First-principles data

compound & case & functional & remark & intrinsic atomic orbital charge on Rh [e] & intrinsic atomic orbital charge on the ethanolamine ligand [e] & mean intrinsic atomic orbital charge per water ligand [e] & intrinsic atomic orbital charge on the most positive H [e] \\
\hline
[Rh(C₂H₇NO)(H₂O)₄]³⁺ dissolved in water & octahedral, singlet, ligand bound by 1 alcohol OH and 1 amine N, protonated at coordinated alcohol O; ligand, in any protonation state: ethanolamine & ωB97M-V/SMD//B3LYP-D4 with no outer waters & a structure keeps a stray imaginary mode & 1.37 & 0.69 & 0.24 & 0.456 \\